At the PBEsol on rescaled r2SCAN geometries level, Ar trapped at a vacancy of Al in Ru2Al3 (I4/mmm) (the lowest of the inequivalent Al sites) (remark: not checked against measurements; the small cell strains the interstitial, raising its energy) shows a common logarithm of the vacancy content per matrix atom that puts half of the Ar in Ar–vacancy complexes at 100 °C of -74.8, a common logarithm of the vacancy content per matrix atom that puts half of the Ar in Ar–vacancy complexes at 400 °C of -41.8 and a common logarithm of the vacancy content per matrix atom that puts half of the Ar in Ar–vacancy complexes at 800 °C of -26.5.